Formula & Case & Functional & Remark & Intrinsic coercive field from the maximum slope of the switching path, forward [MV/cm] & Intrinsic coercive field for backward switching, from the steepest slope of the energy path [MV/cm] \\
\hline
B4 Zn0.67Mg0.33O with 8.33% Se occupancy of the anion site & stress-free, one quasi-random Zn32Mg16O44Se4 cell, uniform polarization reversal through the layered hexagonal structure & r2SCAN+rVV10 & this method missed its lab check; real films switch at far lower fields & 21.2 & 18.9 \\
Hf0.5Zr0.5O2 (polar orthorhombic Pca2₁) doped with Ba on 3.12% of the cation sublattice and charge-balanced by vacancies on 1.56% of O sites & (001) film at -3% biaxial strain, one quasi-random Zr16Hf15BaO63 cell, uniform polarization reversal with oxygen crossing the cation planes, through Pbcm & DFT (LDA) & the same calculation in r2SCAN+rVV10 missed its lab check; real films switch at far lower fields & 17.9 & 21.3 \\
polar orthorhombic (Pca21) Hf0.5Zr0.5O2 with N on 3.12% of the anion sites and compensating vacancies on 1.56% of the O sites & (111) film at +2% biaxial strain, one quasi-random Hf16Zr16O61N2 cell, uniform polarization reversal with oxygen crossing the cation planes, through Pbcm & DFT (LDA) & the same calculation in r2SCAN+rVV10 missed its lab check; real films switch at far lower fields & 19.9 & 18.4 \\
Ca/Sn co-substituted wurtzite AlN with cation-site fractions of 8.33% Ca and 8.33% Sn & stress-free, one quasi-random Al40Ca4Sn4N48 cell, uniform polarization reversal through the layered hexagonal structure & DFT (LDA) & the same calculation in r2SCAN+rVV10 missed its lab check; real films switch at far lower fields & 25.3 & 24.3 \\
ZrO2 in space group Pca2₁ (No. 29) & (101) film at +2% biaxial strain, uniform polarization reversal with the polar and spacer layers swapping roles & DFT (LDA) & the same calculation in r2SCAN+rVV10 missed its lab check; real films switch at far lower fields & 7.9 & 7.8 \\
Mg/W co-substituted wurtzite GaN with cation-site fractions of 12.5% Mg and 4.17% W & stress-free, one quasi-random Ga40Mg6W2N48 cell, uniform polarization reversal through the layered hexagonal structure & DFT-PBEsol & the same calculation in r2SCAN+rVV10 missed its lab check; real films switch at far lower fields & 28.9 & 29.3 \\
Hf0.5Zr0.5O2 (polar orthorhombic Pca2₁) doped with Lu on 6.25% of the cation sublattice and charge-balanced by vacancies on 1.56% of O sites & (111) film at +2% biaxial strain, one quasi-random Hf15Zr15Lu2O63 cell, uniform polarization reversal with the polar and spacer layers swapping roles & DFT-r2SCAN & the same calculation in r2SCAN+rVV10 missed its lab check; real films switch at far lower fields & 7.2 & 6.9 \\
Ca/Si co-substituted wurtzite Al0.67Sc0.33N with cation-site fractions of 8.33% Ca and 8.33% Si & stress-free, one quasi-random Al24Sc16Si4Ca4N48 cell, uniform polarization reversal through the layered hexagonal structure & r2SCAN+rVV10 & this method missed its lab check; real films switch at far lower fields & 15.0 & 13.6 \\
La,H-codoped polar orthorhombic HfO2 (Pca2₁) with La on 6.25% of cation sites and H on 3.12% of anion sites & stress-free, one quasi-random Hf30La2O62H2 cell, uniform polarization reversal with oxygen crossing the cation planes, through Pbcm & DFT-r2SCAN & the same calculation in r2SCAN+rVV10 missed its lab check; real films switch at far lower fields & 18.2 & 18.2 \\
polar orthorhombic (Pca21) HfO2 with N on 3.12% of the anion sites and compensating vacancies on 1.56% of the O sites & (111) film at +2% biaxial strain, Hf32O61N2 cell, uniform polarization reversal with oxygen crossing the cation planes, through Pbcm & r2SCAN+rVV10 & this method missed its lab check; real films switch at far lower fields & 22.3 & 18.2 \\
HfO2 (polar orthorhombic Pca2₁) doped with In on 6.25% of the cation sublattice and charge-balanced by vacancies on 1.56% of O sites & (001) film at +2% biaxial strain, one quasi-random Hf30In2O63 cell, uniform polarization reversal with oxygen crossing the cation planes, through Pbcm & DFT-r2SCAN & the same calculation in r2SCAN+rVV10 missed its lab check; real films switch at far lower fields & 20.5 & 18.1 \\
polar o-ZrO2 co-doped on the cation sublattice with Sr (3.12%) and W (3.12%) & stress-free, one quasi-random Zr30SrWO64 cell, uniform polarization reversal through the tetragonal structure & DFT-PBEsol & the same calculation in r2SCAN+rVV10 missed its lab check; real films switch at far lower fields & 9.3 & 7.2 \\
HfO2 (polar orthorhombic Pca2₁) doped with La on 6.25% of the cation sublattice and charge-balanced by vacancies on 1.56% of O sites & (111) film at 0% biaxial strain, one quasi-random Hf30La2O63 cell, uniform polarization reversal through the tetragonal structure & DFT-r2SCAN & the same calculation in r2SCAN+rVV10 missed its lab check; the tetragonal structure is distorted; real films switch at far lower fields & 19.2 & 8.9 \\
Li/Ga co-substituted wurtzite ZnO with cation-site fractions of 16.7% Li and 16.7% Ga & stress-free, one quasi-random Zn32Li8Ga8O48 cell, uniform polarization reversal through the layered hexagonal structure & DFT (LDA) & the same calculation in r2SCAN+rVV10 missed its lab check; real films switch at far lower fields & 14.0 & 14.4 \\
polar o-HfO2 co-doped on the cation sublattice with Ca (3.12%) and Ta (6.25%) & stress-free, one quasi-random Hf29Ta2CaO64 cell, uniform polarization reversal through the tetragonal structure & r2SCAN+rVV10 & this method missed its lab check; real films switch at far lower fields & 17.3 & 17.6 \\
ferroelectric Pca21-phase Hf0.5Zr0.5O2 with uncompensated V_O (3.12% of O sites) & (111) film at 0% biaxial strain, one quasi-random Hf16Zr16O62 cell, uniform polarization reversal with oxygen crossing the cation planes, through Pbcm & r2SCAN+rVV10 & this method missed its lab check; real films switch at far lower fields & 14.7 & 14.7 \\
polar orthorhombic (Pca21) ZrO2 with Be on 3.12% of the cation sites and compensating vacancies on 1.56% of the O sites & (001) film at -2% biaxial strain, one quasi-random Zr31BeO63 cell, uniform polarization reversal through the tetragonal structure & DFT (LDA) & the same calculation in r2SCAN+rVV10 missed its lab check; real films switch at far lower fields & 11.5 & 14.1 \\
o-HfO2 (Pca2_1) anion-codoped with N (3.12% of the anion sites) and F (3.12% of the anion sites) & stress-free, Hf32O60N2F2 cell, uniform polarization reversal with oxygen crossing the cation planes, through Pbcm & DFT-r2SCAN & the same calculation in r2SCAN+rVV10 missed its lab check; real films switch at far lower fields & 20.3 & 19.9 \\
Hf0.5Zr0.5O2:Ti (Pca2₁, Ti on 12.5% of cation sites) & (111) film at -2% biaxial strain, one quasi-random Hf14Zr14Ti4O64 cell, uniform polarization reversal through the tetragonal structure & DFT (LDA) & the same calculation in r2SCAN+rVV10 missed its lab check; the tetragonal structure is distorted; real films switch at far lower fields & 12.8 & 12.3 \\
polar orthorhombic (Pca21) HfO2 with Gd on 6.25% of the cation sites and compensating vacancies on 1.56% of the O sites & (111) film at -2% biaxial strain, one quasi-random Hf30Gd2O63 cell, uniform polarization reversal through the tetragonal structure & DFT-r2SCAN & the same calculation in r2SCAN+rVV10 missed its lab check; real films switch at far lower fields & 8.1 & 9.6 \\
wurtzite-type ZnS with calcium substituted on 33.3% of the cation sites & stress-free, one quasi-random Zn32Ca16S48 cell, uniform polarization reversal through the layered hexagonal structure & DFT-r2SCAN & the same calculation in r2SCAN+rVV10 missed its lab check; real films switch at far lower fields & 18.3 & 18.7 \\
La,Gd-codoped polar orthorhombic (Pca2_1) Hf0.5Zr0.5O2 with La on 3.12% and Gd on 3.12% of the cation sites and compensating vacancies on 1.56% of the O sites & stress-free, one quasi-random Hf15Zr15LaGdO63 cell, uniform polarization reversal through the tetragonal structure & DFT-r2SCAN & the same calculation in r2SCAN+rVV10 missed its lab check; real films switch at far lower fields & 10.2 & 7.1 \\
polar orthorhombic (Pca21) HfO2 with Y on 6.25% of the cation sites and Ta on 6.25% of the cation sites & (001) film at 0% biaxial strain, one quasi-random Hf28Y2Ta2O64 cell, uniform polarization reversal through the tetragonal structure & DFT-PBEsol & the same calculation in r2SCAN+rVV10 missed its lab check; real films switch at far lower fields & 15.4 & 15.9 \\
Hf0.5Zr0.5O2 (polar orthorhombic Pca2₁) doped with Sr on 3.12% of the cation sublattice and charge-balanced by vacancies on 1.56% of O sites & (111) film at -1% biaxial strain, one quasi-random Zr16Hf15SrO63 cell, uniform polarization reversal with oxygen crossing the cation planes, through Pbcm & DFT-PBEsol & the same calculation in r2SCAN+rVV10 missed its lab check; real films switch at far lower fields & 17.8 & 17.1 \\